DFT results

Crystal, Symmetry, System, Method, Remark, Result
oxygen vacancy in low-density amorphous InGaZnO₄ (5.53 g/cm³), -, -, r2SCAN + transition-state theory, a learned potential made the glass; not checked against measurements, "standard deviation over samples of E_a for defect diffusion, charge state +2, T from 100 to 400 °C 0.20 eV"
RuAl, Pm3̄m, "free-standing 1.48 nm thick (110) film, 7 monolayers", PBEsol on rescaled r2SCAN geometries, this method missed its lab check on elements' work functions, Φ 4.81 eV
"Σ3 asymmetric tilt GB in fcc Rh, (331) plane of one grain facing (5 5 11) of the other, tilt axis [11̄0]", -, -, DFT (r2SCAN), not checked against measurements, W_sep referenced to bulk-cut surfaces after relaxation 4.54 J m⁻²; bulk cleavage energy on the grain boundary planes 5.22 J m⁻²
gaseous SnI2, -, name: tin diiodide, B2GP-PLYP-D3(BJ)//ωB97X-D3(BJ), not checked against measurements, vertical ionization energy 8.79 eV; adiabatic ionization energy (rearranged cation) 8.65 eV; adiabatic electron affinity EA_ad 1.84 eV
"adsorbed atomic H on Ni/Si-terminated, (111)-oriented NiSi predosed with Si to a coverage of 13.0 × 10¹⁴ adatoms/cm²", -, lateral cell area: 1.54 nm², rev-vdW-DF2, this method missed its lab check on clean surfaces; the search may have missed a lower arrangement of the layer, E_f [reference species: H₂(g)] -0.57 eV
glassy In₂O₃, -, "O atom (bonded to 4 In; 3.62 Å from the defect) at an O vacancy holding two H (charge +2; as one H on metal and a hydroxyl; the missing O was bonded to 4 In; nearest metals In at 1.9 Å, In at 2.2 Å, In at 2.3 Å, In at 2.5 Å and In at 3.7 Å)", DFT (r2SCAN), such values missed their lab check; a learned potential made the glass, ¹⁷O NMR quadrupolar coupling parameter C_Q 3.32 MHz; quadrupole asymmetry parameter η 0.79
electron-induced ion-pair dissociation of gaseous AlCl₂(OSiH₃) into the AlCl₂⁻ anion and a rearranged SiH₃O⁺ cation, -, -, PBE0-D3(BJ)//ωB97X-D3(BJ), not checked against measurements, minimum energy thermochemically required for the reaction at 0 K 9.47 eV
Co, P6₃/mmc, "cleavage through a sheet of Nb on Co sites in the (0001) plane, 4.78 Nb atoms/nm² (1 per 4 primitive surface cells), charge-neutral supercell, cleaved between atomic layers 1.98 Å apart", DFT-PBEsol, not checked against measurements, "change in unrelaxed cleavage energy per Nb atom with respect to the pristine crystal -0.03 eV; ideal cleavage strength (rigid separation) 34.9 GPa; change in peak cohesive stress (σ_max − σ_max,pure)/σ_max,pure -3.8 %"